1. triclinic Al2Ca3O6 [#1]: r2SCAN density 2.83 g/cm³, energy above competing phases 61 meV/atom, cohesive energy 6.00 eV/atom [experiment: Al2Ca3O6 (Pa-3): density 3.03 g/cm³]
2. orthorhombic Co2Ca3O7 [#36]: r2SCAN+U density 4.46 g/cm³, energy above competing phases 83 meV/atom
3. tetragonal GaTcGe [#139]: r2SCAN density 8.33 g/cm³, energy above competing phases 161 meV/atom, cohesive energy 4.42 eV/atom, states at Fermi level 0.48 per eV per atom
4. tetragonal Tl2Pd [#140]: r2SCAN density 12.60 g/cm³, energy above competing phases 5 meV/atom, cohesive energy 2.91 eV/atom, states at Fermi level 0.41 per eV per atom